When a neutral Ge-on-Si antisite defect (site 2 of 10) in Ge2Si5 in Cm, monoclinic (simulation box of 42 atoms) is calculated with HSE06 (remark: doubtful: the step to a band edge, which was taken from another method's bands, may not hold here), the calculated largest spacing between adjacent energy levels near the Fermi level is 1.229 eV and the calculated gap between the highest occupied and lowest unoccupied levels is 1.229 eV.